DFT results

Calculations on orthorhombic RhSi with r²SCAN yield an elastic compliance constant s22 at T = 0 K of 6.84 1/TPa, an elastic compliance constant s12 at T = 0 K of -0.99 1/TPa and an elastic compliance constant s23 at T = 0 K of -2.76 1/TPa.